{"compound": "C5H7N3OS", "space_group": "P-1", "method": "r2SCAN+rVV10", "electron occupation of the 2p subshell per nitrogen atom": 3.5, "mean energy of the filled nitrogen 2p states measured from the valence band edge [eV]": -3.59, "electron occupation of the 3p subshell per sulfur atom": 3.9, "mean energy of the filled sulfur 3p states measured from the valence band edge [eV]": -2.61}
{"compound": "K2CuCr2O8·2H2O", "space_group": "P-1", "method": "r2SCAN+U", "electron occupation of the 3p subshell per potassium atom": 6.0, "mean energy of the filled potassium 3p states measured from the valence band edge [eV]": -10.81, "electron occupation of the 3d subshell per copper atom": 9.1, "mean energy of the filled copper 3d states measured from the valence band edge [eV]": -3.08, "electron occupation of the 3d subshell per chromium atom": 3.9, "mean energy of the filled chromium 3d states measured from the valence band edge [eV]": -3.57}
{"compound": "Na2Al2SiS6", "space_group": "Cc", "method": "r²SCAN", "electron occupation of the 3p subshell per aluminum atom": 1.6, "electron occupation of the 3p subshell per silicon atom": 2.2, "electron occupation of the 3p subshell per sulfur atom": 4.8, "mean energy of the filled sulfur 3p states measured from the valence band edge [eV]": -1.83}
{"compound": "In3GaO6", "space_group": "Cmc21", "method": "r²SCAN", "electron occupation of the 4p subshell per gallium atom": 0.7, "mean energy of the filled gallium 4p states measured from the valence band edge [eV]": -3.55, "electron occupation of the 2p subshell per oxygen atom": 4.9, "mean energy of the filled oxygen 2p states measured from the valence band edge [eV]": -2.42}
{"compound": "LaFe9Al2", "space_group": "P4/mbm", "method": "r²SCAN", "electron occupation of the 3p subshell per aluminum atom": 2.7, "normalized first moment of the occupied Al 3p projected density of states about EF [eV]": -3.20}
{"compound": "InRuO4", "space_group": "P21/c", "method": "r²SCAN", "electron occupation of the 5s subshell per indium atom": 0.5, "mean energy of the filled indium 5s states measured from the valence band edge [eV]": -5.56, "electron occupation of the 5p subshell per indium atom": 0.6, "mean energy of the filled indium 5p states measured from the valence band edge [eV]": -4.07, "electron occupation of the 4d subshell per ruthenium atom": 5.5, "mean energy of the filled ruthenium 4d states measured from the valence band edge [eV]": -4.20}
{"compound": "CaLaC4", "space_group": "C2/m", "method": "r²SCAN", "electron occupation of the 5d subshell per lanthanum atom": 1.7, "normalized first moment of the occupied La 5d projected density of states about EF [eV]": -4.00, "electron occupation of the 4f subshell per lanthanum atom": 0.2, "normalized first moment of the occupied La 4f projected density of states about EF [eV]": -3.41, "electron occupation of the 2p subshell per carbon atom": 3.1, "normalized first moment of the occupied C 2p projected density of states about EF [eV]": -4.43}
{"compound": "CsRbHgCl4", "space_group": "P21/m", "method": "r2SCAN+rVV10", "electron occupation of the 5p subshell per cesium atom": 6.0, "mean energy of the filled cesium 5p states measured from the valence band edge [eV]": -6.42, "electron occupation of the 4p subshell per rubidium atom": 6.0, "mean energy of the filled rubidium 4p states measured from the valence band edge [eV]": -9.00, "electron occupation of the 5d subshell per mercury atom": 10, "mean energy of the filled mercury 5d states measured from the valence band edge [eV]": -5.34}
{"compound": "Ba2SnS4", "space_group": "P21/m", "method": "r2SCAN+rVV10", "electron occupation of the 5p subshell per barium atom": 6.0, "mean energy of the filled barium 5p states measured from the valence band edge [eV]": -12.15, "electron occupation of the 5s subshell per tin atom": 1.1, "mean energy of the filled tin 5s states measured from the valence band edge [eV]": -8.35, "electron occupation of the 5p subshell per tin atom": 2.1, "electron occupation of the 3p subshell per sulfur atom": 5.0}
{"compound": "VS4I", "space_group": "P-1", "method": "r2SCAN+rVV10", "electron occupation of the 3d subshell per vanadium atom": 3.9, "normalized first moment of the occupied V 3d projected density of states about EF [eV]": -2.40, "electron occupation of the 3p subshell per sulfur atom": 4.2, "normalized first moment of the occupied S 3p projected density of states about EF [eV]": -3.91, "electron occupation of the 5p subshell per iodine atom": 5.1, "normalized first moment of the occupied I 5p projected density of states about EF [eV]": -2.11}
{"compound": "TaPd4Au4", "space_group": "I4/mmm", "method": "r²SCAN", "electron occupation of the 5d subshell per tantalum atom": 3.7, "normalized first moment of the occupied Ta 5d projected density of states about EF [eV]": -3.94, "electron occupation of the 4d subshell per palladium atom": 9.3, "normalized first moment of the occupied Pd 4d projected density of states about EF [eV]": -3.33, "electron occupation of the 5d subshell per gold atom": 9.7, "normalized first moment of the occupied Au 5d projected density of states about EF [eV]": -4.84}
{"compound": "C16H12FNO3", "space_group": "P-1", "method": "r2SCAN+rVV10", "electron occupation of the 2p subshell per nitrogen atom": 3.6, "mean energy of the filled nitrogen 2p states measured from the valence band edge [eV]": -6.13, "electron occupation of the 2p subshell per fluorine atom": 5.3, "mean energy of the filled fluorine 2p states measured from the valence band edge [eV]": -6.29}
{"compound": "KPt(PO4)2", "space_group": "P-3", "method": "r²SCAN", "electron occupation of the 3p subshell per potassium atom": 6.0, "normalized first moment of the occupied K 3p projected density of states about EF [eV]": -10.87, "electron occupation of the 5d subshell per platinum atom": 7.4, "normalized first moment of the occupied Pt 5d projected density of states about EF [eV]": -4.22, "electron occupation of the 3p subshell per phosphorus atom": 1.1, "normalized first moment of the occupied P 3p projected density of states about EF [eV]": -5.17}
{"compound": "Y4C2Se", "space_group": "R-3m", "method": "r2SCAN+rVV10", "electron occupation of the 4d subshell per yttrium atom": 1.8, "electron occupation of the 2p subshell per carbon atom": 3.4, "normalized first moment of the occupied C 2p projected density of states about EF [eV]": -1.93, "electron occupation of the 4p subshell per selenium atom": 4.6, "normalized first moment of the occupied Se 4p projected density of states about EF [eV]": -4.08}
{"compound": "CrNi6Au", "space_group": "P4/mmm", "method": "r²SCAN", "electron occupation of the 3d subshell per chromium atom": 5.1, "normalized first moment of the occupied Cr 3d projected density of states about EF [eV]": -2.47, "electron occupation of the 3d subshell per nickel atom": 8.8, "normalized first moment of the occupied Ni 3d projected density of states about EF [eV]": -1.98, "electron occupation of the 5d subshell per gold atom": 9.6, "normalized first moment of the occupied Au 5d projected density of states about EF [eV]": -5.39}
{"compound": "Zr2TiAgO", "space_group": "P4/mmm", "method": "r²SCAN", "electron occupation of the 4d subshell per zirconium atom": 3.1, "normalized first moment of the occupied Zr 4d projected density of states about EF [eV]": -1.95, "electron occupation of the 3d subshell per titanium atom": 2.8, "normalized first moment of the occupied Ti 3d projected density of states about EF [eV]": -1.49, "electron occupation of the 4d subshell per silver atom": 9.7, "normalized first moment of the occupied Ag 4d projected density of states about EF [eV]": -5.19}
{"compound": "V2Te3Se", "space_group": "Pm", "method": "r2SCAN+rVV10", "electron occupation of the 3d subshell per vanadium atom": 3.9, "normalized first moment of the occupied V 3d projected density of states about EF [eV]": -1.90, "electron occupation of the 5s subshell per tellurium atom": 1.9, "normalized first moment of the occupied Te 5s projected density of states about EF [eV]": -11.16, "electron occupation of the 5p subshell per tellurium atom": 4.3, "normalized first moment of the occupied Te 5p projected density of states about EF [eV]": -2.80}
{"compound": "Fr2ZnF4", "space_group": "I4/mmm", "method": "r²SCAN", "electron occupation of the 3d subshell per zinc atom": 10, "mean energy of the filled zinc 3d states measured from the valence band edge [eV]": -3.14, "electron occupation of the 2p subshell per fluorine atom": 5.8, "mean energy of the filled fluorine 2p states measured from the valence band edge [eV]": -1.84}
{"compound": "Mg5Rh2AgIn2", "space_group": "P4/mbm", "method": "r²SCAN", "electron occupation of the 4d subshell per rhodium atom": 8.8, "normalized first moment of the occupied Rh 4d projected density of states about EF [eV]": -2.43, "electron occupation of the 4d subshell per silver atom": 9.9, "normalized first moment of the occupied Ag 4d projected density of states about EF [eV]": -5.31, "electron occupation of the 5s subshell per indium atom": 1.5, "normalized first moment of the occupied In 5s projected density of states about EF [eV]": -5.92}
{"compound": "La6Au2ON", "space_group": "P21/c", "method": "r2SCAN+rVV10", "electron occupation of the 5d subshell per lanthanum atom": 2.0, "normalized first moment of the occupied La 5d projected density of states about EF [eV]": -1.96, "electron occupation of the 4f subshell per lanthanum atom": 0.2, "normalized first moment of the occupied La 4f projected density of states about EF [eV]": -2.39, "electron occupation of the 5d subshell per gold atom": 9.4, "normalized first moment of the occupied Au 5d projected density of states about EF [eV]": -4.99}
{"compound": "CuVS2", "space_group": "R3m", "method": "r²SCAN", "electron occupation of the 3d subshell per copper atom": 9.7, "mean energy of the filled copper 3d states measured from the valence band edge [eV]": -2.66, "electron occupation of the 3d subshell per vanadium atom": 3.9, "mean energy of the filled vanadium 3d states measured from the valence band edge [eV]": -2.28, "electron occupation of the 3p subshell per sulfur atom": 4.7, "mean energy of the filled sulfur 3p states measured from the valence band edge [eV]": -4.55}
{"compound": "K3La3ZrSe8", "space_group": "R-3m", "method": "r2SCAN+rVV10", "electron occupation of the 4p subshell per selenium atom": 4.8, "mean energy of the filled selenium 4p states measured from the valence band edge [eV]": -1.32}
{"compound": "Ti2Ta3Al3", "space_group": "Pmmm", "method": "r²SCAN", "electron occupation of the 3d subshell per titanium atom": 2.9, "normalized first moment of the occupied Ti 3d projected density of states about EF [eV]": -1.60, "electron occupation of the 5d subshell per tantalum atom": 4.1, "normalized first moment of the occupied Ta 5d projected density of states about EF [eV]": -2.03, "electron occupation of the 3p subshell per aluminum atom": 2.4, "normalized first moment of the occupied Al 3p projected density of states about EF [eV]": -3.14}
{"compound": "Cs3Tb3PuS8", "space_group": "R-3m", "method": "r2SCAN+rVV10", "electron occupation of the 5p subshell per cesium atom": 6.0, "mean energy of the filled cesium 5p states measured from the valence band edge [eV]": -8.12, "electron occupation of the 5d subshell per terbium atom": 1.8, "electron occupation of the 6d subshell per plutonium atom": 2.4, "electron occupation of the 5f subshell per plutonium atom": 5.0, "mean energy of the filled plutonium 5f states measured from the valence band edge [eV]": -1.23}